Calculations on MnNi₄Zn₇ (P1̄, No. 2) with DFT (r2SCAN) yield a Mn 3d partial density of states at the Fermi level per eV per Mn atom of 0.60, a Ni 3d partial density of states at the Fermi level per eV per Ni atom of 0.62 and a Zn 3d partial density of states at the Fermi level per eV per Zn atom of 0.012.
Calculations on DyNiGe₃ (Cmmm, No. 65) with DFT (r2SCAN) yield a Dy 5d partial density of states at the Fermi level per eV per Dy atom of 0.41, a Ni 3d partial density of states at the Fermi level per eV per Ni atom of 0.28, a Ge 4s partial density of states at the Fermi level per eV per Ge atom of 0.021 and a Ge 4p partial density of states at the Fermi level per eV per Ge atom of 0.14.
With r2SCAN+rVV10, we obtain for Y6Sb3PSe2 (C2/m) an Y 4d partial density of states at the Fermi level per eV per Y atom of 0.49, a Sb 5s partial density of states at the Fermi level per eV per Sb atom of 0.003, a Sb 5p partial density of states at the Fermi level per eV per Sb atom of 0.10, a P 3p partial density of states at the Fermi level per eV per P atom of 0.059 and a Se 4p partial density of states at the Fermi level per eV per Se atom of 0.060.
With DFT (r2SCAN), we obtain for YZn₃ (Pnma, No. 62) an Y 4d partial density of states at the Fermi level per eV per Y atom of 0.98 and a Zn 3d partial density of states at the Fermi level per eV per Zn atom of 0.010.
With r2SCAN+U, we obtain for Ag₂NiRhO₄ (P2/m, No. 10) an Ag 4d partial density of states at the Fermi level per eV per Ag atom of 0.11, a Ni 3d partial density of states at the Fermi level per eV per Ni atom of 0.16, a Rh 4d partial density of states at the Fermi level per eV per Rh atom of 1.41 and an O 2p partial density of states at the Fermi level per eV per O atom of 0.29.
With DFT (r2SCAN), we obtain for BaPd4Sn2 (I4/mcm) a Ba 5d partial density of states at the Fermi level per eV per Ba atom of 0.42, a Pd 4d partial density of states at the Fermi level per eV per Pd atom of 0.23, a Sn 5s partial density of states at the Fermi level per eV per Sn atom of 0.062 and a Sn 5p partial density of states at the Fermi level per eV per Sn atom of 0.56.
Calculations on Hf2N (P42/mnm) with DFT (r2SCAN) yield a Hf 5d partial density of states at the Fermi level per eV per Hf atom of 0.50 and a N 2p partial density of states at the Fermi level per eV per N atom of 0.10.
With DFT (r2SCAN), we obtain for Ti8Al4CN3 (P-3m1) a Ti 3d partial density of states at the Fermi level per eV per Ti atom of 0.76, an Al 3p partial density of states at the Fermi level per eV per Al atom of 0.14, a C 2p partial density of states at the Fermi level per eV per C atom of 0.027 and a N 2p partial density of states at the Fermi level per eV per N atom of 0.037.
Calculations on Zr6PtAs2 (P-62m) with DFT (r2SCAN) yield a Zr 4d partial density of states at the Fermi level per eV per Zr atom of 0.79, a Pt 5d partial density of states at the Fermi level per eV per Pt atom of 0.18, an As 4s partial density of states at the Fermi level per eV per As atom of 0.009 and an As 4p partial density of states at the Fermi level per eV per As atom of 0.077.
Calculations on CuS₂ (Pnnm, No. 58) with DFT (r2SCAN) yield a Cu 3d partial density of states at the Fermi level per eV per Cu atom of 0.38 and a S 3p partial density of states at the Fermi level per eV per S atom of 0.41.
Calculations on FeCu₆Zn₅ (Cmmm, No. 65) with DFT (r2SCAN) yield a Fe 3d partial density of states at the Fermi level per eV per Fe atom of 1.17, a Cu 3d partial density of states at the Fermi level per eV per Cu atom of 0.084 and a Zn 3d partial density of states at the Fermi level per eV per Zn atom of 0.007.
Calculations on Ca₃Pd₄In₂ (C2/m, No. 12) with DFT (r2SCAN) yield a Ca 3d partial density of states at the Fermi level per eV per Ca atom of 0.30, a Pd 4d partial density of states at the Fermi level per eV per Pd atom of 0.19, an In 5s partial density of states at the Fermi level per eV per In atom of 0.067 and an In 5p partial density of states at the Fermi level per eV per In atom of 0.84.
Calculations on CaHfNbIr2 (I-4m2) with DFT (r2SCAN) yield a Ca 3d partial density of states at the Fermi level per eV per Ca atom of 0.27, a Hf 5d partial density of states at the Fermi level per eV per Hf atom of 0.55, a Nb 4d partial density of states at the Fermi level per eV per Nb atom of 0.94 and an Ir 5d partial density of states at the Fermi level per eV per Ir atom of 0.21.
With DFT (r2SCAN), we obtain for Ti₂FeRu (Fm3̄m, No. 225) a Ti 3d partial density of states at the Fermi level per eV per Ti atom of 0.20, a Fe 3d partial density of states at the Fermi level per eV per Fe atom of 0.15 and a Ru 4d partial density of states at the Fermi level per eV per Ru atom of 0.088.
Calculations on TmCrB₄ (Pbam, No. 55) with DFT (r2SCAN) yield a Tm 5d partial density of states at the Fermi level per eV per Tm atom of 0.066, a Cr 3d partial density of states at the Fermi level per eV per Cr atom of 0.087 and a B 2p partial density of states at the Fermi level per eV per B atom of 0.010.
Calculations on SrAlSi (I41md) with DFT (r2SCAN) yield a Sr 4d partial density of states at the Fermi level per eV per Sr atom of 0.53, an Al 3p partial density of states at the Fermi level per eV per Al atom of 0.33 and a Si 3p partial density of states at the Fermi level per eV per Si atom of 0.23.
Calculations on CoNiPt (I4mm) with DFT (r2SCAN) yield a Co 3d partial density of states at the Fermi level per eV per Co atom of 0.89, a Ni 3d partial density of states at the Fermi level per eV per Ni atom of 0.69 and a Pt 5d partial density of states at the Fermi level per eV per Pt atom of 0.38.
With DFT (r2SCAN), we obtain for Co4BP3 (Pm) a Co 3d partial density of states at the Fermi level per eV per Co atom of 0.25, a B 2p partial density of states at the Fermi level per eV per B atom of 0.079 and a P 3p partial density of states at the Fermi level per eV per P atom of 0.083.
With DFT (r2SCAN), we obtain for TiZnAl (P-6m2) a Ti 3d partial density of states at the Fermi level per eV per Ti atom of 0.95, a Zn 3d partial density of states at the Fermi level per eV per Zn atom of 0.016 and an Al 3p partial density of states at the Fermi level per eV per Al atom of 0.097.
Calculations on FeNiAs (P4/nmm, No. 129) with DFT (r2SCAN) yield a Fe 3d partial density of states at the Fermi level per eV per Fe atom of 0.72, a Ni 3d partial density of states at the Fermi level per eV per Ni atom of 0.79, an As 4s partial density of states at the Fermi level per eV per As atom of 0.049 and an As 4p partial density of states at the Fermi level per eV per As atom of 0.37.
With DFT (r2SCAN), we obtain for CrMn3Pd12 (P4/mmm) a Cr 3d partial density of states at the Fermi level per eV per Cr atom of 1.19, a Mn 3d partial density of states at the Fermi level per eV per Mn atom of 0.15 and a Pd 4d partial density of states at the Fermi level per eV per Pd atom of 0.92.
With DFT (r2SCAN), we obtain for YPtSn₃ (Cmmm, No. 65) an Y 4d partial density of states at the Fermi level per eV per Y atom of 0.50, a Pt 5d partial density of states at the Fermi level per eV per Pt atom of 0.14, a Sn 5s partial density of states at the Fermi level per eV per Sn atom of 0.045 and a Sn 5p partial density of states at the Fermi level per eV per Sn atom of 0.16.
Calculations on HfZrAu (I4mm, No. 107) with DFT (r2SCAN) yield a Hf 5d partial density of states at the Fermi level per eV per Hf atom of 0.24, a Zr 4d partial density of states at the Fermi level per eV per Zr atom of 0.35 and an Au 5d partial density of states at the Fermi level per eV per Au atom of 0.045.
Calculations on Y₂C₃ (I4̄3d, No. 220) with DFT (r2SCAN) yield an Y 4d partial density of states at the Fermi level per eV per Y atom of 0.31 and a C 2p partial density of states at the Fermi level per eV per C atom of 0.16.